Simulation summary

At the HSE06 on r2SCAN geometries level, a Ga atom (neighbours O at 1.84, 1.84, 1.86 and 1.88 Å; nearest metal Ga at 3.01 Å; 4.28 Å from the defect) at interstitial H (charge 0; as H on metal; nearest metals Zn at 1.8 Å, Zn at 2.3 Å, Ga at 2.5 Å, Ga at 2.9 Å and Ga at 3.1 Å) in amorphous ternary oxide containing gallium and zinc in a mole ratio of 5 to 1 (remark: a learned potential made the glass; this method's Ga and In couplings were 30 to 70% too small in two measured radicals; the isotropic part lacks core polarization; this form is never the stable one in HSE06) shows a ⁶⁹Ga isotropic HFC constant of 34.5 MHz, a ⁶⁹Ga principal hyperfine coupling (smallest in magnitude) of 32.0 MHz, a ⁶⁹Ga hyperfine principal value (intermediate in magnitude) of 32.2 MHz and a ⁶⁹Ga hyperfine coupling A_zz (largest-magnitude principal value) of 39.4 MHz. At the HSE06 on r2SCAN geometries level, a Ga atom (neighbours O at 1.83, 1.86 and 1.92 Å; nearest metal Zn at 2.84 Å; 1.91 Å from the defect) with the most spin in its sphere at an O vacancy holding one H (charge 0; as H on metal; the missing O was bonded to 2 Ga and 1 Zn; nearest metals Zn at 1.8 Å, Ga at 1.9 Å, Ga at 2.1 Å, Zn at 3.4 Å and Ga at 3.5 Å) in amorphous Ga-Zn oxide (Ga:Zn = 1:1) (remark: not checked against measurements; a learned potential made the glass; this method's Ga and In couplings were 30 to 70% too small in two measured radicals; the isotropic part lacks core polarization; this form is never the stable one in HSE06) shows a ⁶⁹Ga isotropic HFC constant of 2653 MHz, a ⁶⁹Ga principal hyperfine coupling (smallest in magnitude) of 2571 MHz, a ⁶⁹Ga hyperfine principal value (intermediate in magnitude) of 2573 MHz and a ⁶⁹Ga hyperfine coupling A_zz (largest-magnitude principal value) of 2817 MHz. According to HSE06 on r2SCAN geometries, a Ga atom (neighbours O at 1.80, 1.85, 1.88 and 1.97 Å; nearest metal Zn at 2.94 Å; 4.08 Å from the defect) at an O vacancy (charge +1; the missing O was bonded to 2 In, 1 Ga and 1 Zn; nearest metals Ga at 1.8 Å, Zn at 2.3 Å, In at 2.4 Å, In at 3.1 Å and Ga at 3.7 Å) in amorphous InGaZnO4 of low density (5.24 g/cm³) (remark: not checked against measurements; a learned potential made the glass; this method's Ga and In couplings were 30 to 70% too small in two measured radicals; the isotropic part lacks core polarization; this form is never the stable one in HSE06) has a ⁶⁹Ga isotropic HFC constant of 81.7 MHz, a ⁶⁹Ga principal hyperfine coupling (smallest in magnitude) of 76.7 MHz, a ⁶⁹Ga hyperfine principal value (intermediate in magnitude) of 77.4 MHz and a ⁶⁹Ga hyperfine coupling A_zz (largest-magnitude principal value) of 91.1 MHz. According to LAK on r2SCAN geometries, a Ga atom (neighbours O at 1.83, 1.87, 1.87 and 1.88 Å; nearest metal Ga at 2.97 Å; 4.08 Å from the defect) at an O vacancy holding one H (charge 0; as H on metal; the missing O was bonded to 3 Ga; nearest metals Ga at 2.2 Å, Ga at 2.4 Å, Ga at 2.6 Å, Ga at 3.1 Å and Ga at 3.3 Å) in amorphous Ga2O3 (remark: not checked against measurements; a learned potential made the glass; the isotropic part lacks core polarization; this form is never the stable one in HSE06) has a ⁶⁹Ga isotropic HFC constant of 35.7 MHz, a ⁶⁹Ga principal hyperfine coupling (smallest in magnitude) of 33.1 MHz, a ⁶⁹Ga hyperfine principal value (intermediate in magnitude) of 33.4 MHz and a ⁶⁹Ga hyperfine coupling A_zz (largest-magnitude principal value) of 40.7 MHz.